Within the study of a defect (r²SCAN+rVV10, against HSE06's band edges), H at an interstitial site ($\mathrm{H_{i}}$) in Ba$_2$AsI (No. 166) is found to have an energy of formation of the defect with the Fermi energy at the gap centre, in the growth limit that favours it of 0.89 eV and a formation energy of H_i⁺ at the VBM of -0.02 eV.
Within DFT-r2SCAN, ordered Cs$_{0.25}$Li$_{0.75}$F (No. 190) is found to have a calculated energy band gap of 6.77 eV.
lithium lead zinc oxide (Li$_2$PbZnO$_4$) (No. 119) was studied in r²SCAN+rVV10, where its volume per atom equals 10.3 Å³/atom.
Interstitial H in ThRhSi3 (I4mm) was studied in DFT-r2SCAN, where its E$_b$ of one added H atom equals -0.70 eV, its volume occupied by a single inserted H atom equals 3.9 Å3 and its change in total magnetic moment of the cell on adding one H atom equals 0.00 Bohr magnetons.